Simulation summary

We ran rev-vdW-DF2 on SiF₂CH₃ adsorbed on Ti₅Si₃(0001) exposing both Si and Ti atoms (remark: the program warned about an electronic state) and found that its shortest Si-Ti distance (adsorbate Si, surface Ti) is 2.60 Å, its shortest F-Ti distance (adsorbate F, surface Ti) is 2.27 Å, its internal C-H bond length of the adsorbate is 1.10 Å, its internal C-Si bond length of the adsorbate is 1.88 Å and its internal Si-F bond length of the adsorbate is 1.69 Å.